Ca3CeTh2P6 in C2/m, no. 12 / r2SCAN + SOC / spin-orbit-induced spin splitting in the valence band 0.00 meV / k-linear spin-splitting coefficient of the valence band 0.00 eV Å / spin-splitting energy ΔE (CB) 0.00 meV / spin-splitting coefficient α for conduction electrons 0.00 eV Å
RbLiZrS3 in Cmcm, no. 63 / r2SCAN + SOC / spin-orbit-induced spin splitting in the valence band 0.00 meV / k-linear spin-splitting coefficient of the valence band 0.00 eV Å / spin-splitting energy ΔE (CB) 0.00 meV / spin-splitting coefficient α for conduction electrons 0.00 eV Å